Co-Au-Sn compound CoAuSn6 (#148) by hybrid DFT (HSE06) => computed band gap Eg 0.00 eV
CaGeAs2 (#122), under an applied pressure of 0.5 GPa by DFT-PBEsol => mass density 4.449 g/cm^3, average nearest-neighbor distance ⟨dNN⟩ 2.538 angstrom, avg. NN distance at the Ca site (4 neighbors) 2.945 angstrom
Mg2Be3Se4Te (Imm2) by MACE-MPA-0 (machine-learned potential) => Hill shear modulus 26.94 GPa, polycrystalline Young's modulus (Hill) 70.61 GPa, polycrystalline Poisson's ratio ν (Hill average) 0.310, polycrystalline longitudinal elastic wave velocity vl 5.010 km/s, transverse sound velocity vt of the polycrystalline aggregate 2.626 km/s, θD from elastic constants 311.8 K
ordered Mg0.2Zn0.8S0.2Se0.8 (#160), biaxially strained by +1.5% in the (10-10) plane, cell otherwise fixed by hybrid DFT (HSE06) => computed band gap Eg 2.42 eV
cadmium beryllium sulfide Cd3Be2S5 (#44) by GLLB-SC => computed minimum direct band gap 3.301 eV
Co2Ag2CuNi (C2/m) by PET-OMat-S (machine-learned potential) => enthalpy of formation 0.26 eV atom⁻¹
ordered Hg0.25Zn0.75Se (#115) by BLYP => θD from elastic constants 206.8 K
lithium hexafluoroplumbate (Li2PbF6) (#146) by DFT (LDA) (remark: doubtful) => direction-averaged hole mass mh (harmonic mean) 5.081 m₀